Simulation summary

compound; symmetry; case; theory; unit-cell parameter a [Å]; average distance from the impurity site to the 8 nearest atoms [Å]; relative change in volume per atom [%]
Nb; Im-3m; Al substituting for Nb, 1 in 32; r²SCAN; 3.298; 2.860; -0.590